cubic Sr$_{2}$PdAg (Fm-3m) by rev-vdW-DF2 (remark: doubtful: it includes the strain energy of another functional's geometry) -> enthalpy of formation -0.44 eV/atom
monoclinic RbCuTe$_{3}$ (C2/c) by HSE06 (remark: doubtful: it includes the strain energy of another functional's geometry) -> enthalpy of formation -0.42 eV/atom
orthorhombic Fe$_{3}$Co$_{2}$Ni$_{7}$ (Pmmm) by WC (remark: doubtful: it includes the strain energy of another functional's geometry) -> enthalpy of formation -0.07 eV/atom
rhombohedral HfSeH$_{2}$ (R-3m) by MACE-MPA-0+D3(BJ) (machine-learned potential) -> enthalpy of formation -0.87 eV/atom
tetragonal MgTi$_{4}$Rh$_{5}$ (P4/mmm) by r2SCAN+SOC (remark: doubtful: it includes the strain energy of another functional's geometry) -> enthalpy of formation -0.81 eV/atom
tetragonal NiCu$_{8}$ (I4/mmm) by N12 (remark: doubtful: it includes the strain energy of another functional's geometry) -> enthalpy of formation 0.00 eV/atom
tetragonal Ni$_{2}$HfGe$_{2}$ (I4/mmm) by r2SCAN -> enthalpy of formation -0.48 eV/atom
orthorhombic Sc$_{3}$AlO$_{6}$ (Cmc2$_{1}$) by r2SCAN -> enthalpy of formation -3.66 eV/atom
tetragonal In$_{2}$CdGeSe$_{4}$ (I-42m) by r2SCAN+rVV10 -> enthalpy of formation -0.42 eV/atom
monoclinic Sc$_{2}$TaC$_{2}$ (C2/c) by rev-vdW-DF2 (remark: doubtful: it includes the strain energy of another functional's geometry) -> enthalpy of formation -0.71 eV/atom
Co3Zn2Ge2 (R-3m) by HSE06 (remark: doubtful: it includes the strain energy of another functional's geometry) -> enthalpy of formation 0.09 eV/atom
rhombohedral MoGeO$_{2}$ (R-3m) by vdW-DF2 (remark: doubtful: it includes the strain energy of another functional's geometry) -> enthalpy of formation -1.35 eV/atom
cubic La$_{2}$Hf$_{3}$O$_{9}$ (I23) by HSE06 (remark: doubtful: it includes the strain energy of another functional's geometry) -> enthalpy of formation -3.58 eV/atom
orthorhombic Pd$_{3}$Cu$_{2}$In (Cmmm) by r2SCAN -> enthalpy of formation -0.34 eV/atom
cubic TiIrZn$_{2}$ (F-43m) by r2SCAN -> enthalpy of formation -0.47 eV/atom
monoclinic Hf$_{4}$InGaC$_{2}$ (C2/m) by PBEsol -> enthalpy of formation -0.80 eV/atom